Computed values

DD-PBE0 on HSE06 geometries run on alpha-Al2O3 (R-3c), Ca on Al's site, charge 0, spin 1/2, about C1 symmetry, nucleus: Al with 6 O at 1.80 to 2.03 Å, 1.96 Å from the atom with the most spin finished: aluminum-27 nuclear quadrupole coupling eQV_zz/h = 5.11 MHz, atomic spin population (Voronoi partitioning) = -0.008 electrons
RPBE ΔSCF on r²SCAN+rVV10 geometries run on CoSi₂(111) without adsorbates, its outer trilayer consisting of one Co plane between two Si planes, surface Co atom (bonded to H and 7 Si, and to C of the adsorbate; 0.4 Å below the adsorbate-free surface's top heavy atom) beside intact adsorbed NiCp2, at a coverage of 0.91/nm² (remark: its lab check passed, but had no case like this; partly dissociated, with a bond stretched by over 18%) finished: XPS chemical shift of Co 2p3/2 from the substrate component = -0.10 eV
rev-vdW-DF2 with spin-orbit coupling run on HfS₂-supported PtSSe layer (S-Pt-Se upward) in AbC BaC registry, sites labeled bottom to top, uppercase for anions and lowercase for cations, strained to the same lattice parameter (remark: not checked against measurements) finished: VBM relative to the vacuum level above (at 0.28 of the way from Γ to K) = -5.508 eV, contribution of layer 1 from the bottom to the valence band maximum = 15 %, contribution of layer 2 from the bottom to the valence band maximum = 85 %, CBM at M vs. vacuum (top surface) = -4.847 eV, wavefunction weight on layer 1 from the bottom at the conduction band edge E_c = 99 %, wavefunction weight on layer 2 from the bottom at the conduction band edge E_c = 1 %
RPBE run on Co diffusion along the (11-21)[1-100] symmetric tilt grain boundary in hcp Ru (remark: the same calculation in r2SCAN missed its lab check) finished: Q along [11̄00] (formation + migration) = 3.14 eV, Q along [112̄6̄] (formation + migration) = 3.14 eV, activation energy in the easiest direction minus the bulk value = -1.45 eV, minimum Q_gb plus segregation energy, relative to lattice diffusion = -1.69 eV
HSE06-D3(BJ)//r²SCAN+rVV10 with a ωB97M-V cluster correction run on OH-functionalized amorphous SiO₂ (4.1 groups/nm²), reaction O-H* + O-P(NMe2)2* → (O)2P(NMe2)* + HNMe2 (later ligand exchange; following O-H* + P(NMe2)3 → O-P(NMe2)2* + HNMe2; the grafted P is bonded to one O of the surface), periodic cell with a 1.45 nm² cross section (remark: not checked against measurements; one patch of a glass that a learned potential made) finished: energy of reaction including desorption of the gaseous product = 0.42 eV, reaction energy with the products still adsorbed = -0.45 eV, volatile by-product desorption energy = 0.88 eV
r²SCAN ΔSCF on r²SCAN+rVV10 geometries run on clean In₀.₅Ga₀.₅As(110), surface Ga atom (bonded to 3 As, and to S of the adsorbate; 0.6 Å below the adsorbate-free surface's top heavy atom) beside intact adsorbed EtSH, at a coverage of 0.69/nm² (remark: its lab check passed, but had no case like this; the alloy is an ordered stand-in; its calibration, in a metal, may not carry over) finished: E_B(Ga 2p3/2) (adsorbate-free surface E_vac = 0, calibrated to one experimental line) = 1121.85 eV
rev-vdW-DF2 run on OOH* on Ir(111) at an acac precoverage of 3.1 nm⁻², 1.61 nm² cell, acac: acetylacetonate (remark: this method missed its lab check on clean surfaces; the layer rearranges into a lower form than its reference; an adsorbed state may be short-lived; the layer has a lower arrangement that the search missed; the search may have missed a lower arrangement of the layer) finished: ΔE_form (ref. H₂O(g) and H₂(g)) = 3.55 eV
B3LYP-D4/C-PCM with no outer waters run on aqueous species Co(C₆H₁₂NO₄)(H₂O)₂⁺, distorted octahedral, quartet, ligand bound by 2 alcohol OH, 1 amine N and 1 carboxyl O, protonated at coordinated alcohol O ×2; ligand, in any protonation state: bicinate finished: Co–O(carboxyl) bond length = 2.023 Å, bond length from Co to the ligand's alcohol OH = 2.157 Å, Co–N(amine) bond length = 2.184 Å, shortest Co–O_w bond distance = 2.112 Å, maximum Co–O distance to coordinated water = 2.178 Å
BEEF-vdW on rev-vdW-DF2 geometries run on bare TiN(100), ordered monolayer of the amine C4H11N (R-NH2 → RNH2*, R = butyl) (remark: not checked against measurements; a small difference, which magnifies errors) finished: energy change per molecule added on taking the packing density from 3.20 to 3.74 per nm² (negative if energy is released) = -0.2 eV, energy change per molecule added on taking the packing density from 3.74 to 4.48 per nm² (negative if energy is released) = -0.3 eV
transition-state theory on r²SCAN+rVV10 run on bare (101̄0) surface of wurtzite ZnO, reaction AlMe3 → AlMe2* + Me* (dissociative adsorption), 1.34 nm² slab cell (remark: this method missed its lab check on barriers) finished: log10 of the rate constant in s⁻¹ from the adsorbed state at 100 °C = -4.8, log10 of the rate constant in s⁻¹ from the adsorbed state at 200 °C = -1.0, log10 of the rate constant in s⁻¹ from the adsorbed state at 300 °C = 1.5, log10 of the rate constant in s⁻¹ from the adsorbed state at 400 °C = 3.2
r2SCAN run on cubic molybdenum (Mo) (Im3̄m), interstitial I (Iᵢ) diffusion, I adjacent to 8 Mo at the highest saddle of the three-dimensional diffusion path, with host Mo shifted out of lattice positions finished: lower I vibrational frequency ħω normal to the jump path in a rigid host lattice = 25 meV, ħω of I (stiffer of two modes perpendicular to the path, fixed host) = 32 meV
LAK ΔSCF on r²SCAN geometries run on amorphous In-Ga mixed oxide with a molar In-to-Ga ratio of 1:5, In atom (with a share of the trapped electrons; neighbours O at 2.15, 2.20, 2.33 and 2.34 Å; nearest metal Ga at 2.62 Å; 2.82 Å from the defect) at interstitial H (charge -1; as a hydroxyl; nearest metals Ga at 2.3 Å, Ga at 2.7 Å, Ga at 2.7 Å, Ga at 2.7 Å and In at 2.8 Å) (remark: not checked against measurements; a learned potential made the glass; metals trap two of the electrons, and in HSE06 such forms are almost never as stable as charge +1; includes a lasting rearrangement of the glass; without the cell's charged background, about 0.2 eV higher per unit of positive charge) finished: In 3d BE shift vs. mean In BE of the defect-free film = -0.25 eV
r²SCAN+rVV10 run on hydroxylated monoclinic ZrO2(-111), with 4.5 bridging OH per nm², O atom (bonded to C, and to Zr of the surface) of intact adsorbed butanal, coverage 0.75 per nm² (remark: a bond of the surface opens) finished: r(O-C) = 1.36 Å, length of the O-Zr bond to the substrate = 2.05 Å, height h above the top non-H atom of the adsorbate-free slab = 0.4 Å
rev-vdW-DF2//r²SCAN+rVV10 run on bixbyite Y₂O₃(111) with a bridging hydroxyl coverage of 3.1 OH/nm², reaction O-H* + Si2Cl6 → O-Si(SiCl3)Cl2* + HCl (first ligand exchange; SiCl3 = trichlorosilyl), 1.94 nm² slab cell (remark: not checked against measurements) finished: adsorption energy of the reactant before it reacts (negative values mean binding) = -2.33 eV, energy change from the separated reactants to the separated products, at the energetically preferred site found = -1.14 eV
harmonic transition-state theory on rev-vdW-DF2 run on reaction AlH3(N(CH3)3)* → AlH3* + N(CH3)3* on Al-terminated Al3Ta(110) precovered with 15.1 F per nm², simulation cell of 1.4 nm² in the surface plane (remark: this method missed its lab check on clean surfaces' barriers; the layer has a lower arrangement that the search missed; the surface itself rearranges; counts from the reactant's rearranged layer; the top may be too high, as its layer is in a higher form than the reactant's; the search may have missed a lower arrangement of the layer; may include a further rebuilding of the surface; any barrier to entering the layer is left out; only an estimate, as no saddle converged; may be too fast, as any rise to the separated fragments isn't counted) finished: log10 of the probability of reaction per impinging gas molecule at 300 °C, provided the layer does not block it = -0.2
PBE0-D3(BJ)//ωB97X-D3(BJ) run on the gas-phase ion-pair formation e⁻ + MoF5(hmds) → MoF4(hmds)⁺ + F⁻ + e⁻, hmds: bis(trimethylsilyl)amido (remark: not checked against measurements) finished: thermochemical threshold at 0 K = 7.46 eV